the (211) twin grain boundary in monoclinic HfO2 was studied in PBEsol (remark: not checked against measurements; may depend on the cell's size), where its work of separation into two free surfaces equals 1.96 J/m².

Within rev-vdW-DF2, CH3F adsorbed on the W(110) surface is found to have a shortest interfacial F–W bond, adsorbate F to surface W of 2.42 angstrom, a r_max(C–H), adsorbate-internal bonds of 1.10 angstrom and a d_C–F of the adsorbed species of 1.43 angstrom.

Within r2SCAN+rVV10, an orthorhombic (Pca2_1) Hf0.5Zr0.5O2(001) ferroelectric capacitor with Ru(0001) electrodes at zero bias (8 cation planes thick, ordered alloy, hcp Ru strained to fit the film, abrupt single-domain model, polarization counted from cubic fluorite, planes counted from the interface that the polarization points away from) (remark: not checked against measurements; the electrode is strained by up to 5.9%) is found to have a local density of states at the Fermi energy in cation plane 7 of 0.0065 per eV per cation and a local density of states at the Fermi energy in cation plane 8 of 0.15 per eV per cation.

the isolated neutral Si–Pt diatomic system (lowest electronic state found, relative to the separated-atom limit) was studied in scalar-relativistic PBE0 (remark: not checked against measurements; lacks spin-orbit coupling, which matters here), where its V(r = 0.9 Å) equals 194.4 eV, its V(r = 1 Å) equals 120.0 eV, its V(r = 1.1 Å) equals 73.48 eV, its V(r = 1.2 Å) equals 44.29 eV, its V(r = 1.3 Å) equals 25.51 eV and its V(r = 1.4 Å) equals 13.56 eV.

An O atom (bonded to 3 Ru of the surface) of the adsorbed product of the step OMe* → O* + CH3* (earlier: OMe is adsorbed alone) on bare Ru(0001) surface (surface coverage 0.99 nm⁻²) was studied in r2SCAN on r2SCAN+rVV10 geometries (remark: the product may have lower forms), where its ground-state Bader charge of O equals -0.86 e, its Bader charge of O with the core hole (hole charge included) equals -0.65 e and its screening electrons gained by the adsorbate with the core hole (Bader count, which overstates charge transfer) equals 0.79.

Within LAK on r2SCAN geometries, an O atom (bonded to 2 In and 1 Ga at 1.81 to 2.26 Å) in amorphous InGaZnO4 (cooled at 270 K/ps) (defect-free, quenched sample 1) (remark: such values missed their lab check; a learned potential made the glass) is found to have an oxygen-17 quadrupolar coupling C_Q of 4.84 MHz.

Within HSE06 ΔSCF, a Si atom (bonded to 3 O at 1.62 to 1.67 Å and 1 Si at 2.39 Å; 1.3 Å from the defect's centre; 2.5 Å into the amorphous SiO2 from the Si/SiO2 interface at the channel's lower face) at an O vacancy (charge 0; 2.2 Å into the amorphous SiO2 from the Si/SiO2 interface at the channel's lower face) in a stack of HfO2/SiO2 (IL)/Si(001) (remark: atoms' shifts narrowly missed their lab check; one small model of the interface; the frozen core made Si's shifts 12% too large in test molecules) is found to have a XPS binding-energy shift of Si 2p from the same atom's defect-free value of -0.70 eV.

CH3OH on CH2CHCH2/Mo(110) at a precoverage of 2.7 CH2CHCH2/nm² (1.12 nm² of surface per periodic cell) was studied in rev-vdW-DF2 (remark: this method missed its lab check on clean surfaces), where its adsorption energy E_ads (negative = bound) equals -0.64 eV and its change in adsorbate binding energy from the clean surface (positive = weakened, negative = strengthened) equals 0.20 eV.

β-MoGe2 (r²SCAN geometry) was studied in r2SCAN+SOC + Boltzmann transport with a constant relaxation time (remark: the same calculation in r2SCAN missed its lab check on Hall coefficients for a constant mean free path; the mean Hall coefficient's sign depends on the scattering that is assumed), where its weak-field ordinary Hall coefficient at 295 K with the magnetic field along the a axis equals -7.38 ×10⁻¹⁰ m³/C, its ordinary Hall resistivity per unit field ρH/B at 295 K for weak B along c (negative for electron-like conduction) equals 56.8 ×10⁻¹⁰ m³/C and its orientationally averaged weak-field ordinary Hall coefficient at 295 K equals 14.0 ×10⁻¹⁰ m³/C.

A C atom (bonded to H and 2 C, and to Si of the surface; one of 2 alike) of intact adsorbed pyrrole on clean (100) surface of silicon with p(2×2) ordering of buckled dimers (surface coverage 0.85 nm⁻²) was studied in r2SCAN+rVV10, where its bond distance R(C–H) equals 1.09 angstrom, its minimum C–C bond length equals 1.56 angstrom, its upper end of the C–C bond-length range equals 1.58 angstrom, its adsorbate–surface C–Si bond length equals 1.97 angstrom and its vertical position with respect to the top non-H surface atom prior to adsorption equals 1.3 angstrom.

Within rev-vdW-DF2, *RhCl(CO)2 → *Rh(CO)2 + *Cl on Rh(111) predosed with chlorine to 6.0 atoms nm⁻² (1.01 nm² of surface per periodic cell) (remark: this method missed its lab check on clean surfaces' barriers; any barrier to entering the layer is left out; no saddle, and the path may rise further) is found to have a highest energy on the proposed pathway, relative to the vapour-phase reactant of -0.16 eV.

The (F_i + F_i) complex in diamond-cubic Ge (Fd-3m) (most stable configuration of each charge state) was studied in HSE06, where its P_min (q = 0), lowest principal value of the elastic dipole tensor Pij (P > 0 for expansion) equals 2.2 eV, its intermediate eigenvalue of the elastic dipole tensor in charge state 0 (positive for lattice expansion) equals 2.5 eV and its maximum eigenvalue of the elastic dipole tensor Pij for q = 0 (positive = expansive) equals 19.0 eV.

AlH3(N(CH3)3) adsorbed on Al/Ni-terminated NiAl(110) precovered with 2.4 acac per nm² (1.64 nm² cell, acac: acetylacetonate) was studied in optB88-vdW//rev-vdW-DF2 (remark: the same calculation in rev-vdW-DF2 missed its lab check on clean surfaces; the clean surface's cell may differ in width), where its change in adsorbate binding energy from the clean surface (positive = weakened, negative = strengthened) equals 0.05 eV.

Within optB88-vdW//rev-vdW-DF2, SiHI3 adsorbate on Ni-terminated δ-Ni2Si(100) (lattice axes b < a < c) (remark: the same calculation in rev-vdW-DF2 missed its lab check; some starts fell apart, so it may be short-lived) is found to have an adsorption energy E_ads (negative = bound) of -2.33 eV and a formation energy referenced to gas-phase HI, SiH4 and H2 of -4.39 eV.

Within ωB97M-V/SMD//B3LYP-D4, the third transition state for H3PO4-assisted hydrolysis of the Si–N bond in the silicon nitride cluster model Si(NH2)F2-NH2 in aqueous solution (3 further explicit waters, etchant at 1 mol/L, associative path; at this point: Si-O forms) is found to have a Si(central)–N(leaving) Wiberg index of 0.53, a central Si atomic charge (IAO) of 1.95 e, an IAO charge on the leaving N of -0.78 e and a Wiberg index of the developing Si···O bond of 0.09.

interstitial O in a stack with an a-HfO2 dielectric and Pt(111) top and bottom electrodes (1.9 Å from the terminating plane of the electrode at interface 2, density per area 9.9×10¹³ cm⁻²) was studied in PBEsol (remark: one site in one model; includes a wider rearrangement of the stack; not checked against measurements), where its formation energy with EF at the electrode Fermi level, relative to O2 molecules equals -1.55 eV.